DFT results

Ta3NbRu4 [P4/mmm], Pt substituting for Ru (site 4 of 4), 12.5% Pt; hybrid DFT (HSE06); electronic DOS in a window of about ±0.4 eV centered on the Fermi energy: 0.587 states/eV per atom
Ga5As4Sb [I-4], neutral Sb interstitial, 40-atom cell; DFT (r2SCAN); maximum host-atom displacement: 1.512 Å
YScIr [Pnma]; MACE-MPA-0 (machine-learned potential) (remark: doubtful: it relaxed to a cell whose proportions differ from the given one's by over 8%); E_f: -0.79 eV/atom
Cu2MoSe4 [I-42m], two-dimensional structure, 4 ML; r2SCAN+rVV10; electron affinity (EA): 4.42 eV
K2ScRuO6 [Fm-3m], Sc_Ru (q = 0), relative to the pure elements, supercell of 40 atoms; DFT (r2SCAN); formation energy: -0.76 eV
copper iron diselenide [P-42m]; DFT (r2SCAN); largest on-site spin moment: 3.439 μB
MgCd2Cl6 [C2/m]; rVV10; atomic volume: 24.4 Å^3/atom
MgSc3Ru2 [P4/mmm], Ni_Ru, 1 of 8 replaced; SevenNet-0 (machine-learned potential); substitution energy: -0.01 eV
elemental silver, Ru_Ag, 1 of 27 replaced; DFT (r2SCAN) (remark: doubtful); electronic DOS in a window of about ±0.4 eV centered on the Fermi energy: 0.359 states/eV per atom
SrCa2Ir [Cmcm]; DFT (PBEsol); E_f: -0.22 eV/atom
MgY2GeO6 [R-3], V_Ge (q = 0), 40 atoms/cell; DFT (PBEsol); total magnetic moment per cell: 4 μB; largest on-site spin moment: 0.410 μB
Sn2SiGe2 [Cm]; r2SCAN+rVV10; electronic DOS in a window of about ±0.4 eV centered on the Fermi energy: 0.061 states/eV per atom